Computed values

Formula & Space group & Theory & High-frequency dielectric constant & Optical refractive index & Δn & Reflectivity below the band gap & Electronic polarizability volume [Å³ per formula unit] \\
\hline
C$_4$H$_8$Br$_2$CdN$_8$ & P2$_1$/c & HSE & 2.99 & 1.73 & 0.301 & 0.072 & 26.2 \\